Calculated properties

HI adsorbed on Rh(111) precovered with 1.9 (MeCp) per nm², 1.57 nm² cell / rev-vdW-DF2 (remark: a bond is so stretched that an adsorbate may be little more than its pieces; includes a transfer of charge that depends on the cell, and is probably overstated) / q_Bader(ads): -0.43 e / adsorbate-induced work function change: 0.78 eV / harmonic ν_max of the adsorbate: 1216 cm-1